Computed values

When S(Cl) in Ag2PdCl4 (silver palladium chloride) in No. 61 is calculated with r²SCAN+rVV10, against HSE06's band edges, the defect's donor level, below the conduction-band bottom is 1.82 eV, the dopant acceptor level above the valence-band top is 1.25 eV and the defect's deepest level, from the nearer band edge is 1.24 eV.

When Ni(Cu) in CuMg3AlTe5 (copper magnesium aluminum telluride) in No. 4 is calculated with r²SCAN+rVV10, against HSE06's band edges, the defect's donor level, below the conduction-band bottom is 2.01 eV, the defect's acceptor level, above the valence-band top is 2.07 eV, the defect's deepest level, from the nearer band edge is 0.72 eV, the peak energy of the acceptor's emission is 1.83 eV and the defect's classical barrier to capture is 4.63 eV.

When interstitial Cl in pyrochlore Lu2Ge2O7 in Fd-3m is calculated with r²SCAN, against HSE06's band edges, the defect's donor level, below the conduction-band bottom is 2.74 eV, the defect's acceptor level, above the valence-band top is 2.56 eV and the defect's deepest level, from the nearer band edge is 2.56 eV.

We ran r²SCAN, against HSE06's band edges on interstitial H in Li7AgGa8Te16 in P-4 and found that its defect's donor level, below the conduction-band bottom is 1.17 eV, its defect's acceptor level, above the valence-band top is 1.12 eV, its defect's deepest level, from the nearer band edge is 1.12 eV and its formation energy of interstitial H⁺ at the valence-band top is 0.79 eV.

When interstitial H in WTeSe in Pnma is calculated with r²SCAN+rVV10, against HSE06's band edges, the defect's donor level, below the conduction-band bottom is 0.26 eV, the defect's acceptor level, above the valence-band top is 1.38 eV, the defect's deepest level, from the nearer band edge is 0.26 eV and the formation energy of interstitial H⁺ at the valence-band top is 0.59 eV.

We ran r²SCAN, against HSE06's band edges on H(i) in BaTa2O6 (barium tantalum oxide) in No. 162 and found that its defect's donor level, below the conduction-band bottom is 1.87 eV, its defect's acceptor level, above the valence-band top is 4.07 eV, its defect's deepest level, from the nearer band edge is 1.87 eV and its formation energy of interstitial H⁺ at the valence-band top, from H2 gas is -2.33 eV.

When Vac(O) in HfO4Si in No. 141 is calculated with r²SCAN, against HSE06's band edges, the defect's donor level, below the conduction-band bottom is 4.18 eV, the defect's acceptor level, above the valence-band top is 6.24 eV and the defect's deepest level, from the nearer band edge is 3.06 eV.

When As on Se's site in Lu3CuSiSe7 in P63 is calculated with r²SCAN, against HSE06's band edges, the defect's donor level, below the conduction-band bottom is 2.24 eV, the defect's acceptor level, above the valence-band top is 0.66 eV, the defect's deepest level, from the nearer band edge is 0.66 eV, the peak of the defect's emission is 1.38 eV and the defect's classical barrier to capture is 1.14 eV.

We ran a hydrogen-like model (on r²SCAN's band mass) on interstitial H in Li3N in Pm-3m (remark: a hydrogen-like estimate) and found that its defect's donor level, below the conduction-band bottom is 0.13 eV and its defect's deepest level, from the nearer band edge is 0.13 eV.

We ran r²SCAN+rVV10, against HSE06's band edges on Sb(Se) in SrSnSe2 (strontium tin selenide) in No. 227 and found that its defect's donor level, below the conduction-band bottom is 1.72 eV, its Sb's acceptor level above the valence-band top is 0.45 eV and its defect's deepest level, from the nearer band edge is 0.45 eV.

We ran r²SCAN, against HSE06's band edges on Sn(Sb) in CsSbSe2 in No. 14 and found that its defect's donor level, below the conduction-band bottom is 1.29 eV, its defect's deepest level, from the nearer band edge is 1.02 eV and its defect's acceptor level, above the valence-band top is 1.02 eV.

When Ca on La's site in Ba3La4O9 in R3 is calculated with r²SCAN, against HSE06's band edges, the defect's donor level, below the conduction-band bottom is 3.64 eV, the defect's deepest level, from the nearer band edge is 0.73 eV and the dopant acceptor level above the valence-band top is 0.73 eV.